Ni3LuSi2 in P6/mmm, #191 by r2SCAN meta-GGA -> mean atomic volume 13 Å^3/atom
Ca2TiO4 in Fd-3m by HSE06 hybrid DFT -> mean atomic volume 13 Å^3/atom
FeMnP in P63mc, #186 by r2SCAN meta-GGA -> mean atomic volume 12 Å^3/atom
HgInAlTe4 in I-4 by r2SCAN meta-GGA -> mean atomic volume 34 Å^3/atom